Relaxed structures from a DFT study of the reaction O-H* + WF6 → O-WF5* + HF (first ligand exchange) on hydroxylated bixbyite Y2O3(111), with 3.1 bridging OH per nm²

They can include metastable forms and reference structures, such as a clean host or a free molecule. Learned potentials proposed many of the starting structures, and made any amorphous part.

A slab (F6H12O78WY48), relaxed in r2SCAN+rVV10 with the first 49 atoms held:
145
Lattice="14.9658 0 0 -7.4829 12.9608 0 0 0 27.5" pbc="T T F"
H -1.825 3.313 6.002
H 5.525 9.718 6.001
H -3.696 12.884 6
H 0.259 6.599 6.153
H -1.896 9.438 6.152
H 1.63 9.884 6.155
O -1.912 3.443 6.949
O 5.454 9.577 6.948
O -3.539 12.894 6.947
O 0.044 6.606 7.089
O -1.782 9.615 7.089
O 1.737 9.692 7.09
O 3.625 6.319 7.573
O -3.821 6.657 7.573
O 0.195 12.936 7.573
O 10.947 0.073 7.771
O 9.253 3.141 7.771
O 2.074 3.438 7.77
O 5.58 3.372 7.772
O 7.615 6.438 7.772
O 9.425 9.44 7.77
Y -1.958 5.545 8.085
Y 3.656 8.487 8.086
Y -1.699 11.879 8.085
Y 3.739 2.058 8.239
Y 7.326 2.067 8.162
Y 11.31 2.204 8.24
Y 9.509 5.306 8.162
Y 5.612 5.577 8.162
Y 7.398 8.688 8.24
Y 1.765 5.472 8.426
Y -0.001 8.637 8.361
Y -3.624 8.691 8.426
Y 1.857 11.748 8.427
Y 0.221 2.395 8.503
Y -5.519 11.567 8.505
Y 5.295 11.95 8.504
O 1.839 0.818 8.775
O 13.335 1.179 8.775
O 7.274 10.954 8.776
O 5.481 0.798 9.087
O 11.531 4.343 9.086
O -0.263 4.528 9.118
O 5.435 7.81 9.087
O 3.69 10.464 9.118
O -3.429 10.92 9.118
O -1.657 7.545 9.301
O 1.773 7.75 9.302
O -0.12 10.617 9.302
O 7.574 2.319 10.303
O 5.72 5.249 10.31
O 9.18 5.429 10.322
O 11.031 1.932 10.473
O 3.645 2.446 10.47
O 7.779 8.58 10.489
O 2.05 5.154 10.636
O 1.989 12.146 10.633
O 0.229 2.147 10.729
O -4.049 8.61 10.66
O -5.737 11.683 10.743
O 5.511 12.078 10.737
Y 2.108 0.95 11.109
Y 13.095 1.346 11.113
Y 7.267 10.657 11.118
Y 5.626 1.341 11.184
Y 10.993 4.205 11.195
Y 5.848 7.408 11.196
Y 0.012 4.318 11.322
Y -3.729 10.796 11.319
Y 3.716 10.809 11.294
Y 7.493 4.325 11.371
Y 9.135 1.215 11.474
Y 3.979 4.439 11.478
Y 1.881 7.288 11.528
Y -2.101 7.686 11.539
Y 0.218 10.932 11.536
Y 9.328 7.312 11.552
O -0.214 6.48 11.9
O 1.975 9.519 11.907
O -1.751 9.906 11.91
O 4.033 0.024 11.995
O 12.93 3.48 12.01
O 5.478 9.472 11.981
O 7.196 0.055 12.182
O 11.285 6.223 12.233
O 3.947 6.701 12.171
O 5.788 3.225 12.377
O 9.282 3.369 12.367
O 7.399 6.329 12.443
O 13.2 0.852 13.341
O 1.645 1.111 13.329
O 7.626 10.88 13.425
O 0.274 4.12 13.529
O -4.041 10.672 13.529
O 3.765 11.142 13.513
O 9.558 0.813 13.57
O 3.426 4.285 13.565
O 9.354 7.879 13.702
O -1.809 7.786 13.813
O 1.653 7.465 13.853
O 0.21 10.633 13.855
Y -0.192 6.236 14.144
Y 2.166 9.638 14.14
Y 5.529 9.973 14.124
Y -1.749 3.158 14.219
Y -1.956 10.008 14.178
Y -3.836 12.943 14.216
Y -7.46 12.951 14.291
Y 3.678 6.415 14.406
Y 0.103 12.894 14.422
Y 9.376 2.994 14.516
Y 5.464 3.319 14.526
Y -3.702 6.599 14.456
Y 11.338 0.155 14.596
Y 1.954 3.086 14.575
Y 7.734 6.439 14.646
Y -5.614 9.8 14.678
O 9.442 5.181 14.808
O 5.729 5.477 14.827
O 4.064 8.572 14.803
O 7.358 2.176 14.895
O -2.063 5.204 14.873
O -1.927 12.154 14.85
O 3.821 1.987 15.08
O 11.376 2.298 15.095
O -0.048 2.026 15.543
O 7.056 8.758 15.492
O 5.739 11.917 15.532
O -5.63 12.103 15.504
O -3.6 8.861 15.596
O 1.897 5.218 15.682
O 2.039 11.978 15.688
H 5.909 11.604 16.43
H -0.259 1.997 16.48
F 9.011 7.608 16.497
H -3.733 8.834 16.548
H -5.604 12.059 16.465
H 1.826 5.347 16.631
H 1.986 11.834 16.637
F 8.897 9.866 16.987
F 7.015 6.674 17.058
W 7.391 8.557 17.261
F 6.738 10.302 17.672
F 5.701 8.291 17.997
F 8.263 8.264 18.881

A slab (F6H12O78WY48), relaxed in r2SCAN+rVV10 with the first 49 atoms held:
145
Lattice="14.9658 0 0 -7.4829 12.9608 0 0 0 27.5" pbc="T T F"
H -1.825 3.313 6.002
H 5.525 9.718 6.001
H -3.696 12.884 6
H 0.259 6.599 6.153
H -1.896 9.438 6.152
H 1.63 9.884 6.155
O -1.912 3.443 6.949
O 5.454 9.578 6.948
O -3.539 12.894 6.947
O 0.044 6.606 7.089
O -1.782 9.615 7.089
O 1.737 9.692 7.09
O 3.625 6.319 7.573
O -3.821 6.657 7.573
O 0.195 12.936 7.573
O 10.947 0.073 7.771
O 9.253 3.142 7.771
O 2.074 3.438 7.77
O 5.58 3.372 7.772
O 7.615 6.438 7.772
O 9.425 9.44 7.77
Y -1.958 5.546 8.085
Y 3.656 8.487 8.086
Y -1.699 11.879 8.085
Y 3.739 2.058 8.239
Y 7.326 2.067 8.162
Y 11.31 2.204 8.24
Y 9.509 5.306 8.162
Y 5.612 5.577 8.162
Y 7.398 8.688 8.24
Y 1.765 5.472 8.426
Y -0.001 8.637 8.362
Y -3.624 8.691 8.426
Y 1.857 11.748 8.427
Y 0.221 2.395 8.503
Y -5.519 11.567 8.505
Y 5.295 11.95 8.504
O 1.839 0.818 8.775
O 13.334 1.179 8.775
O 7.274 10.954 8.776
O 5.481 0.798 9.087
O 11.531 4.343 9.086
O -0.264 4.528 9.118
O 5.435 7.81 9.087
O 3.69 10.464 9.118
O -3.429 10.92 9.118
O -1.657 7.545 9.301
O 1.773 7.75 9.302
O -0.12 10.617 9.302
O 7.57 2.304 10.312
O 5.702 5.242 10.305
O 9.172 5.385 10.303
O 11.02 1.921 10.478
O 3.638 2.442 10.479
O 7.783 8.578 10.47
O 2.044 5.163 10.64
O -4.035 8.609 10.644
O 1.973 12.155 10.647
O 0.233 2.144 10.73
O -5.721 11.676 10.736
O 5.502 12.08 10.729
Y 2.095 0.944 11.085
Y 13.092 1.339 11.107
Y 7.253 10.66 11.108
Y 5.615 1.348 11.199
Y 10.994 4.184 11.188
Y 5.84 7.421 11.186
Y 0.009 4.323 11.319
Y -3.722 10.773 11.34
Y 3.725 10.795 11.32
Y 7.484 4.319 11.356
Y 9.126 1.217 11.49
Y 3.967 4.455 11.486
Y 1.87 7.313 11.547
Y 9.346 7.29 11.476
Y -2.099 7.66 11.522
Y 0.199 10.945 11.555
O -0.214 6.477 11.915
O 1.945 9.545 11.935
O -1.746 9.866 11.918
O 4.015 0.024 12.026
O 12.936 3.466 12.001
O 5.493 9.457 11.993
O 7.171 0.076 12.244
O 11.316 6.179 12.176
O 3.938 6.717 12.181
O 5.782 3.243 12.38
O 9.276 3.382 12.394
O 7.392 6.327 12.384
O 13.184 0.863 13.339
O 1.632 1.087 13.345
O 7.634 10.979 13.329
O 0.287 4.109 13.52
O 3.801 11.144 13.498
O 9.553 0.816 13.601
O 3.427 4.318 13.584
O 9.483 7.843 13.558
O -3.958 10.695 13.594
O -1.824 7.766 13.834
O 1.631 7.486 13.864
O 0.129 10.709 13.876
Y -1.754 3.15 14.211
Y -0.183 6.22 14.162
Y 2.18 9.704 14.188
Y -1.955 9.863 14.211
Y 5.634 9.852 14.199
Y -4.049 12.952 14.167
Y 7.454 12.938 14.298
Y 3.649 6.454 14.42
Y -3.747 6.555 14.43
Y 9.371 3.069 14.55
Y 5.474 3.343 14.525
Y 7.643 6.579 14.537
Y 0.26 12.922 14.473
Y 11.367 0.129 14.579
Y 1.954 3.115 14.576
Y 9.196 9.71 14.586
O 4.008 8.591 14.849
O 7.365 2.18 14.887
O -2.058 5.184 14.855
O 9.388 5.261 14.907
O 5.71 5.514 14.901
O 3.837 1.966 14.964
O 11.361 2.307 15.078
O 7.292 8.675 15.072
O -2.091 12.222 15.27
O -0.041 2.034 15.545
O -5.785 11.956 15.513
O -3.933 8.612 15.63
O 2.198 11.817 15.601
O 5.75 11.887 15.553
O 1.851 5.221 15.686
F -1.351 10.194 16.448
H -5.449 12.131 16.401
H -0.239 2.031 16.486
H -3.642 8.819 16.523
H 5.854 11.676 16.485
H 1.867 11.752 16.502
H 1.757 5.358 16.633
F -0.143 12.328 16.735
F -3.759 12.93 17.023
W -2.077 11.996 17.081
F -3.424 10.719 17.451
F 5.74 0.694 17.847
F -1.363 11.339 18.681

A slab (F5H11O78WY48), relaxed in r2SCAN+rVV10 with the first 49 atoms held:
143
Lattice="14.9658 0 0 -7.4829 12.9608 0 0 0 27.5" pbc="T T F"
H -1.825 3.313 6.002
H 5.525 9.718 6.001
H -3.696 12.884 6
H 0.259 6.599 6.153
H -1.896 9.438 6.152
H 1.63 9.884 6.155
O -1.912 3.443 6.949
O 5.454 9.577 6.948
O -3.539 12.894 6.947
O 0.044 6.606 7.089
O -1.782 9.615 7.089
O 1.737 9.692 7.09
O 3.625 6.319 7.573
O -3.821 6.657 7.573
O 0.195 12.936 7.573
O 10.947 0.073 7.771
O 9.253 3.141 7.771
O 2.074 3.438 7.77
O 5.58 3.372 7.772
O 7.615 6.438 7.772
O 9.425 9.44 7.77
Y -1.958 5.545 8.085
Y 3.656 8.487 8.086
Y -1.699 11.879 8.085
Y 3.739 2.058 8.239
Y 7.326 2.067 8.162
Y 11.31 2.204 8.24
Y 9.509 5.306 8.162
Y 5.612 5.577 8.162
Y 7.398 8.688 8.24
Y 1.765 5.472 8.426
Y -0.001 8.637 8.361
Y -3.624 8.691 8.426
Y 1.857 11.748 8.427
Y 0.221 2.395 8.503
Y -5.519 11.567 8.505
Y 5.295 11.95 8.504
O 1.839 0.818 8.775
O 13.335 1.179 8.775
O 7.274 10.954 8.776
O 5.481 0.798 9.087
O 11.531 4.343 9.086
O -0.263 4.528 9.118
O 5.435 7.81 9.087
O 3.69 10.464 9.118
O -3.429 10.92 9.118
O -1.657 7.545 9.301
O 1.773 7.75 9.302
O -0.12 10.617 9.302
O 7.589 2.288 10.324
O 5.721 5.23 10.302
O 9.175 5.387 10.315
O 11.012 1.915 10.488
O 3.634 2.444 10.461
O 7.794 8.577 10.472
O 2.03 5.16 10.639
O 1.986 12.157 10.634
O 0.217 2.151 10.725
O -4.006 8.623 10.664
O -5.725 11.673 10.73
O 5.487 12.072 10.731
Y 2.083 0.945 11.094
Y 13.086 1.336 11.111
Y 7.255 10.659 11.104
Y 5.598 1.345 11.182
Y 10.992 4.186 11.192
Y 5.847 7.41 11.187
Y -0.009 4.327 11.329
Y -3.714 10.798 11.348
Y 3.724 10.782 11.335
Y 7.487 4.306 11.374
Y 0.207 10.962 11.433
Y 9.133 1.205 11.544
Y 3.964 4.446 11.462
Y 1.863 7.292 11.54
Y 9.359 7.298 11.495
Y -2.086 7.703 11.576
O -0.23 6.488 11.92
O 3.995 0.034 11.98
O 12.924 3.458 12.006
O 5.492 9.453 11.975
O 1.85 9.573 11.987
O -1.68 9.948 12.046
O 3.943 6.692 12.146
O 7.17 0.029 12.179
O 11.324 6.19 12.186
O 5.766 3.226 12.376
O 9.288 3.361 12.42
O 7.401 6.322 12.393
O 13.141 0.839 13.347
O 1.588 1.112 13.325
O 7.612 10.979 13.342
O 0.251 4.129 13.532
O -4.11 10.646 13.525
O 3.814 11.115 13.508
O 3.407 4.274 13.554
O 9.479 7.831 13.595
O 9.457 0.754 13.704
O 1.676 7.405 13.801
O -1.848 7.793 13.854
Y -1.774 3.155 14.217
Y -0.201 6.249 14.185
Y 2.285 9.537 14.245
Y 5.664 9.859 14.189
Y -3.968 12.918 14.173
Y -2.113 9.975 14.343
Y 7.452 12.953 14.295
Y 7.369 0.165 14.448
Y 3.648 6.391 14.404
Y -3.735 6.576 14.429
Y 5.385 3.365 14.526
Y 7.637 6.564 14.549
Y 11.335 0.102 14.584
Y 1.914 3.089 14.574
Y 9.367 3.075 14.583
Y 9.156 9.718 14.593
O -2.043 12.187 14.676
O 4.107 8.5 14.768
O 0.326 10.742 14.779
O 7.302 2.322 14.878
O -2.077 5.185 14.864
O 9.399 5.266 14.929
O 5.695 5.501 14.898
O 3.768 1.967 15.066
O 11.348 2.283 15.082
O 7.283 8.658 15.088
O -0.073 2.027 15.552
O 5.748 11.892 15.559
O -5.739 11.983 15.559
O 1.866 5.203 15.679
O -3.89 8.766 15.665
F 2.455 11.469 15.77
F 1.42 9.042 16.34
F -1.15 9.778 16.406
H -0.295 2.037 16.488
H 5.77 11.672 16.495
H -5.611 12.175 16.492
H 1.785 5.389 16.619
H -3.601 8.806 16.581
W 0.551 10.832 16.736
O 0.242 12.537 16.689
F 1.952 10.835 17.977
F -0.369 10.6 18.355

A slab (F5H11O78WY48), relaxed in r2SCAN+rVV10 with the first 49 atoms held:
143
Lattice="14.9658 0 0 -7.4829 12.9608 0 0 0 27.5" pbc="T T F"
H -1.825 3.313 6.002
H 5.525 9.718 6.001
H -3.696 12.884 6
H 0.259 6.599 6.153
H -1.896 9.438 6.152
H 1.63 9.884 6.155
O -1.912 3.443 6.949
O 5.454 9.578 6.948
O -3.539 12.894 6.947
O 0.044 6.606 7.089
O -1.782 9.615 7.089
O 1.737 9.692 7.09
O 3.625 6.319 7.573
O -3.821 6.657 7.573
O 0.195 12.936 7.573
O 10.947 0.073 7.771
O 9.253 3.142 7.771
O 2.074 3.438 7.77
O 5.58 3.372 7.772
O 7.615 6.438 7.772
O 9.425 9.44 7.77
Y -1.958 5.546 8.085
Y 3.656 8.487 8.086
Y -1.699 11.879 8.085
Y 3.739 2.058 8.239
Y 7.326 2.067 8.162
Y 11.31 2.204 8.24
Y 9.509 5.306 8.162
Y 5.612 5.577 8.162
Y 7.398 8.688 8.24
Y 1.765 5.472 8.426
Y -0.001 8.637 8.362
Y -3.624 8.691 8.426
Y 1.857 11.748 8.427
Y 0.221 2.395 8.503
Y -5.519 11.567 8.505
Y 5.295 11.95 8.504
O 1.839 0.818 8.775
O 13.334 1.179 8.775
O 7.274 10.954 8.776
O 5.481 0.798 9.087
O 11.531 4.343 9.086
O -0.264 4.528 9.118
O 5.435 7.81 9.087
O 3.69 10.464 9.118
O -3.429 10.92 9.118
O -1.657 7.545 9.301
O 1.773 7.75 9.302
O -0.12 10.617 9.302
O 7.589 2.287 10.324
O 5.721 5.229 10.301
O 9.175 5.387 10.315
O 11.012 1.915 10.488
O 3.634 2.444 10.461
O 7.794 8.577 10.472
O 2.031 5.16 10.639
O 1.986 12.157 10.634
O 0.217 2.151 10.725
O -4.007 8.622 10.663
O -5.725 11.673 10.731
O 5.487 12.072 10.732
Y 2.083 0.945 11.095
Y 13.086 1.336 11.111
Y 7.255 10.66 11.104
Y 5.598 1.344 11.183
Y 10.993 4.186 11.191
Y 5.848 7.41 11.187
Y -0.008 4.327 11.329
Y -3.715 10.798 11.348
Y 3.724 10.782 11.336
Y 7.487 4.306 11.374
Y 0.207 10.962 11.433
Y 9.133 1.205 11.543
Y 3.964 4.445 11.462
Y 1.864 7.292 11.54
Y 9.359 7.297 11.495
Y -2.087 7.703 11.576
O -0.229 6.488 11.92
O 3.994 0.034 11.979
O 12.924 3.458 12.006
O 5.492 9.453 11.975
O 1.85 9.573 11.987
O -1.68 9.948 12.045
O 3.943 6.692 12.147
O 7.171 0.028 12.18
O 11.324 6.19 12.186
O 5.767 3.225 12.376
O 9.288 3.362 12.419
O 7.401 6.321 12.393
O 13.142 0.839 13.346
O 1.588 1.113 13.326
O 7.612 10.979 13.342
O 0.252 4.13 13.532
O -4.111 10.646 13.524
O 3.813 11.115 13.51
O 3.409 4.274 13.554
O 9.478 7.83 13.594
O 9.458 0.755 13.703
O 1.677 7.405 13.801
O -1.847 7.793 13.853
Y -1.773 3.156 14.216
Y -0.2 6.25 14.184
Y 2.284 9.537 14.247
Y 5.664 9.859 14.189
Y -3.967 12.918 14.175
Y -2.114 9.975 14.342
Y 7.452 12.954 14.294
Y 3.649 6.391 14.405
Y -3.735 6.576 14.429
Y 7.372 0.161 14.451
Y 5.387 3.364 14.526
Y 7.638 6.564 14.549
Y 11.336 0.103 14.582
Y 1.915 3.09 14.575
Y 9.367 3.076 14.582
Y 9.156 9.718 14.593
O -2.043 12.189 14.668
O 4.106 8.501 14.77
O 0.32 10.733 14.783
O 7.304 2.318 14.881
O -2.076 5.186 14.864
O 9.399 5.265 14.929
O 5.696 5.5 14.898
O 3.77 1.967 15.066
O 11.35 2.284 15.079
O 7.283 8.658 15.088
O -0.073 2.028 15.552
O 5.748 11.892 15.56
O -5.739 11.982 15.56
O 1.868 5.202 15.68
O -3.89 8.765 15.663
F 2.437 11.484 15.762
F 1.417 9.038 16.34
F -1.168 9.792 16.412
H -0.295 2.038 16.487
H 5.774 11.675 16.496
H -5.612 12.17 16.495
H 1.787 5.386 16.62
H -3.595 8.806 16.578
W 0.545 10.825 16.74
O 0.205 12.524 16.703
F 1.96 10.847 17.967
F -0.346 10.547 18.368

A slab (F5H11O78WY48), relaxed in r2SCAN+rVV10 with the first 49 atoms held:
143
Lattice="14.9658 0 0 -7.4829 12.9608 0 0 0 27.5" pbc="T T F"
H -1.825 3.313 6.002
H 5.525 9.718 6.001
H -3.696 12.884 6
H 0.259 6.599 6.153
H -1.896 9.438 6.152
H 1.63 9.884 6.155
O -1.912 3.443 6.949
O 5.454 9.578 6.948
O -3.539 12.894 6.947
O 0.044 6.606 7.089
O -1.782 9.615 7.089
O 1.737 9.692 7.09
O 3.625 6.319 7.573
O -3.821 6.657 7.573
O 0.195 12.936 7.573
O 10.947 0.073 7.771
O 9.253 3.142 7.771
O 2.074 3.438 7.77
O 5.58 3.372 7.772
O 7.615 6.438 7.772
O 9.425 9.44 7.77
Y -1.958 5.546 8.085
Y 3.656 8.487 8.086
Y -1.699 11.879 8.085
Y 3.739 2.058 8.239
Y 7.326 2.067 8.162
Y 11.31 2.204 8.24
Y 9.509 5.306 8.162
Y 5.612 5.577 8.162
Y 7.398 8.688 8.24
Y 1.765 5.472 8.426
Y -0.001 8.637 8.362
Y -3.624 8.691 8.426
Y 1.857 11.748 8.427
Y 0.221 2.395 8.503
Y -5.519 11.567 8.505
Y 5.295 11.95 8.504
O 1.839 0.818 8.775
O 13.334 1.179 8.775
O 7.274 10.954 8.776
O 5.481 0.798 9.087
O 11.531 4.343 9.086
O -0.264 4.528 9.118
O 5.435 7.81 9.087
O 3.69 10.464 9.118
O -3.429 10.92 9.118
O -1.657 7.545 9.301
O 1.773 7.75 9.302
O -0.12 10.617 9.302
O 7.589 2.287 10.324
O 5.721 5.229 10.302
O 9.175 5.387 10.314
O 11.012 1.916 10.488
O 3.635 2.444 10.461
O 7.794 8.577 10.472
O 2.031 5.16 10.639
O 1.986 12.157 10.634
O 0.217 2.152 10.725
O -4.007 8.622 10.663
O -5.726 11.673 10.731
O 5.486 12.072 10.732
Y 2.084 0.945 11.094
Y 13.086 1.336 11.11
Y 7.255 10.66 11.104
Y 5.598 1.344 11.184
Y 10.993 4.186 11.191
Y 5.847 7.41 11.187
Y -0.008 4.327 11.329
Y -3.715 10.798 11.348
Y 3.724 10.782 11.336
Y 7.487 4.306 11.373
Y 0.206 10.962 11.433
Y 9.133 1.205 11.543
Y 3.964 4.445 11.463
Y 1.864 7.291 11.54
Y 9.359 7.297 11.495
Y -2.086 7.703 11.576
O -0.229 6.488 11.92
O 3.993 0.034 11.978
O 12.924 3.458 12.005
O 5.491 9.453 11.975
O 1.85 9.574 11.988
O -1.68 9.947 12.044
O 3.943 6.692 12.147
O 7.173 0.028 12.182
O 11.324 6.19 12.186
O 5.767 3.224 12.377
O 9.288 3.362 12.419
O 7.401 6.321 12.392
O 13.143 0.839 13.346
O 1.588 1.113 13.325
O 7.611 10.978 13.342
O 0.252 4.13 13.531
O -4.111 10.647 13.525
O 3.813 11.114 13.51
O 3.409 4.274 13.554
O 9.478 7.83 13.594
O 9.459 0.757 13.702
O 1.677 7.405 13.801
O -1.847 7.794 13.854
Y -1.772 3.156 14.216
Y -0.2 6.249 14.184
Y 2.283 9.537 14.246
Y 5.664 9.859 14.189
Y -3.968 12.918 14.172
Y -2.113 9.976 14.342
Y 7.453 12.953 14.294
Y 3.649 6.391 14.405
Y -3.735 6.576 14.429
Y 7.376 0.159 14.456
Y 5.387 3.362 14.527
Y 7.638 6.563 14.549
Y 11.337 0.105 14.58
Y 1.915 3.09 14.575
Y 9.367 3.076 14.581
Y 9.156 9.717 14.593
O -2.04 12.191 14.659
O 4.106 8.501 14.771
O 0.315 10.723 14.787
O 7.305 2.315 14.883
O -2.075 5.186 14.864
O 9.399 5.265 14.928
O 5.697 5.499 14.899
O 3.769 1.967 15.067
O 11.35 2.285 15.079
O 7.283 8.657 15.087
O -0.073 2.028 15.552
O 5.747 11.892 15.559
O -5.739 11.982 15.56
O 1.867 5.203 15.679
O -3.892 8.763 15.663
F 2.424 11.503 15.751
F 1.424 9.035 16.346
F -1.184 9.808 16.419
H -0.295 2.038 16.487
H 5.773 11.676 16.496
H -5.611 12.172 16.494
H 1.786 5.389 16.619
H -3.596 8.805 16.578
W 0.545 10.818 16.744
O 0.177 12.51 16.715
F 1.972 10.867 17.957
F -0.314 10.495 18.38
